Q: What does DFT (r2SCAN) give for PdAl₃F₁₂ in P-1 (remark: the magnetic order is undecided)?
A: The net magnetization is 0.06 μB/atom.

Q: What does r2SCAN+rVV10 give for Ni₂V₂O₇ in P-3 (remark: the magnetic order is undecided)?
A: The net magnetization is 0.00 μB/atom.

Task: estimate the r2SCAN+U result for CoTiTaO₆ in Cmm2.
Answer: net magnetization 0.00 μB/atom

Q: What does r2SCAN+rVV10 give for KBaBi(BO₃)₂ in R-3m?
A: The net magnetization is 0.00 μB/atom.

Q: What does DFT (r2SCAN) give for CaCoPt₅Sb in P4/mmm?
A: The net magnetization is 0.00 μB/atom.

Task: estimate the DFT (r2SCAN) result for BaSi₄O₉ in Pbcm.
Answer: net magnetization 0.00 μB/atom

Q: What does r2SCAN+U give for Magnéli phase Ti₆O₁₁?
A: The net magnetization is 0.00 μB/atom.

Q: What does r2SCAN+rVV10 give for (COS)2(CO2)9 in P-1?
A: The net magnetization is 0.00 μB/atom.

Q: What does DFT (r2SCAN) give for ordered Hf₀.₅Ti₀.₅Si₂ in Amm2?
A: The net magnetization is 0.00 μB/atom.

Q: What does DFT (r2SCAN) give for Zr2Mn3Ge in R-3m?
A: The net magnetization is 0.28 μB/atom.

Q: What does DFT (r2SCAN) give for Nd₈Al₃N₆ in P-3m1 (remark: 4f moments left out)?
A: The net magnetization is 0.00 μB/atom.

Task: estimate the DFT (r2SCAN) result for PtAu₃Al₄ in R3.
Answer: net magnetization 0.00 μB/atom

Task: estimate the DFT (r2SCAN) result for Yb₆Cu₂₂Zn in Immm.
Answer: net magnetization 0.00 μB/atom

Q: What does DFT (r2SCAN) give for Ti5Ag4 in I4/mmm?
A: The net magnetization is 0.00 μB/atom.

Q: What does hybrid DFT (HSE06) give for X1 phase Y₂SiO₅?
A: The net magnetization is 0.00 μB/atom.

Q: What does DFT (r2SCAN) give for Lu₄Pd₂N in Fd-3m?
A: The net magnetization is 0.00 μB/atom.

Q: What does DFT (r2SCAN) give for Si41C39 in Cm?
A: The net magnetization is 0.00 μB/atom.

Q: What does hybrid DFT (HSE06) give for RbLaO2 in R-3m?
A: The net magnetization is 0.00 μB/atom.

Q: What does DFT (r2SCAN) give for YScNb₁₈V₁₈C₃₈ in R-3 (remark: the magnetic order is undecided)?
A: The net magnetization is 0.00 μB/atom.

Task: estimate the r2SCAN+U result for Co2ScAl3O8 in R-3m.
Answer: net magnetization 0.00 μB/atom

Q: What does DFT (r2SCAN) give for SrNdAlGeO₆ in C2/c (remark: 4f moments left out)?
A: The net magnetization is 0.00 μB/atom.

Task: estimate the DFT (r2SCAN) result for Sr₃Ge₂O₇ in I4/mmm.
Answer: net magnetization 0.00 μB/atom

Task: estimate the hybrid DFT (HSE06) result for Na2MgGeO4 in I-4.
Answer: net magnetization 0.00 μB/atom

Task: estimate the DFT (r2SCAN) result for Mg₂TiSnO₆ in R-3.
Answer: net magnetization 0.00 μB/atom

Task: estimate the r2SCAN+rVV10 result for ordered In₀.₅Ga₀.₅Te in P-3m1.
Answer: net magnetization 0.00 μB/atom

Q: What does r2SCAN+rVV10 give for La5IrAs4 in I4/m?
A: The net magnetization is 0.00 μB/atom.

Q: What does r2SCAN+rVV10 give for Cs₄Ca₄La₁₀Te₁₅ in P-3m1 (remark: the magnetic order is undecided)?
A: The net magnetization is 0.03 μB/atom.

Q: What does r2SCAN+U+rVV10 give for O1-NiO₂?
A: The net magnetization is 0.00 μB/atom.

Q: What does r2SCAN+rVV10 give for ordered In₀.₇₅Ga₀.₂₅N in I-42m?
A: The net magnetization is 0.00 μB/atom.

Task: estimate the DFT (r2SCAN) result for CaPt in P4/mmm.
Answer: net magnetization 0.00 μB/atom

Q: What does hybrid DFT (HSE06) give for BiAsO₄ in I4₁/amd?
A: The net magnetization is 0.00 μB/atom.

Task: estimate the DFT (r2SCAN) result for FeCo₄Al₃ in P4/mmm (remark: the magnetic order is undecided).
Answer: net magnetization 0.68 μB/atom